Calculated properties

| crystal | symmetry | method | cell volume per atom [Å³/atom] |
|---|---|---|---|
| Ca2ThBr6 | P3m1 | r2SCAN+rVV10 | 31.4 |
| Gd6FeTe2 | P-62m | r2SCAN | 27.9 |
| LiMg2Sn | Fm-3m | r2SCAN | 21.4 |
| Ta3RhB4 | Pmmm | PBE | 10.9 |